1. ordered Sn₀.₂₅Si₀.₇₅C (space group Cm): PET-MAD-S 1.6 (machine-learned potential) formation energy from the elements 0.75 eV per atom
2. 1T-SnS₂: DFT-LDA formation energy from the elements -0.50 eV per atom; vs measured: formation enthalpy -153.6 kJ/mol (298 K)
3. TeO₂ (space group P4₃2₁2): DFT (PBEsol) formation energy from the elements -1.12 eV per atom; vs measured: formation enthalpy -77.1 kcal/mol, or -1.11 eV/atom (298 K)
4. ordered Ga₀.₅Al₀.₅N (space group Pmc2₁): DFT (PBEsol) formation energy from the elements -1.05 eV per atom
5. ZnCd₂SeTe₂ (space group Imm2): DFT (PBEsol) formation energy from the elements -0.43 eV per atom
6. TiSnS2Se2 (space group P2/m), sheet, 1 layer: PBE+D3(BJ) formation energy from the elements -0.68 eV per atom
7. Sb₂As₂P₃I₃, two-dimensional crystal: DFT (PBE) formation energy from the elements -0.04 eV per atom
8. wurtzite MgSe (space group P63mc): PET-MAD-S 1.6 (machine-learned potential) formation energy from the elements -1.48 eV per atom; vs measured: MgSe (NaCl type (B1), Fm-3m): formation enthalpy -272 kJ/mol (298 K)
9. TaGaC₂ (space group R3m): SCAN (remark: doubtful: it includes the strain energy of another functional's geometry) formation energy from the elements 0.22 eV per atom
10. IrLi (space group P-6m2): DFT (PBEsol) formation energy from the elements -0.15 eV per atom
11. AgBa₂Sb (space group Fm-3m): DFT (r2SCAN) (remark: doubtful: it includes the strain energy of another functional's geometry) formation energy from the elements -0.82 eV per atom
12. Ru₆YLaB₄ (space group P6/mmm): MACE-MPA-0 (machine-learned potential) formation energy from the elements -0.43 eV per atom
13. Zn₂BeS₂Se (space group P3m1): PW91 (remark: doubtful: it includes the strain energy of another functional's geometry) formation energy from the elements -0.80 eV per atom
14. rutile TiO2 (space group P42/mnm): DFT-LDA formation energy from the elements -3.43 eV per atom; vs measured: formation enthalpy -945 kJ/mol (rutile, 298.15 K)
15. corundum-type In₂O₃: DFT (PBE) (remark: doubtful: it includes the strain energy of another functional's geometry) formation energy from the elements -1.54 eV per atom; vs measured: formation enthalpy -1.9193 eV/atom (α, 298 K)
16. Co₂Ti₃Si₃ (space group Cmcm): DFT (PBEsol) (remark: doubtful: it includes the strain energy of another functional's geometry) formation energy from the elements -0.84 eV per atom